Computed values

compound, symmetry, case, functional, remark, heat of formation [eV/atom], experiment
α-Ge3N4, -, -, DFT-LDA, doubtful: it includes the strain energy of another functional's geometry, -0.46, Ge3N4 (phase not stated): formation enthalpy -15.1 kcal/mol (298 K)
K2SrZn2S4, C2/m, -, PBEsol+D3(BJ), doubtful: it includes the strain energy of another functional's geometry, -1.43, -
Rb2MgZnAu2Te4, C222, -, HSE06 hybrid DFT, -, -0.77, -
BaSrTlInI6, R3, -, DFT-LDA, -, -1.51, -
SnAgAuInBi, P3m1, -, vdW-DF3-opt2, doubtful: it includes the strain energy of another functional's geometry, 0.11, -
SrCa2Zn2, P4/mbm, -, HSE06 hybrid DFT, -, -0.13, -
Ba2AuSb, P4/mmm, -, DFT (PBEsol), -, -0.84, -
TiTa, P4/nmm, -, r2SCAN+SOC, -, 0.08, -
BiSb3SeTe5, Imm2, -, DFT (PBEsol), -, -0.03, -
Zr2Ti2VN5, I4mm, -, HSE06 hybrid DFT, doubtful: it includes the strain energy of another functional's geometry, -1.59, -
Ba3SiGe2O9, R-3m, -, SevenNet-0 (machine-learned potential), -, -2.41, -
CuZnBi, F-43m, -, DFT-LDA, doubtful: it includes the strain energy of another functional's geometry, 0.14, -
BaCaZn2Sn2, P-3m1, -, optPBE-vdW, doubtful: it includes the strain energy of another functional's geometry, -0.55, -
ZrTiSnS6, R3, "sheet, 1L", rVV10, -, -1.06, -
Sc5ZrRu6, Immm, -, DFT (PBEsol), -, -0.54, -
MgPbP2, I-42d, -, DFT (PBEsol), -, -0.07, -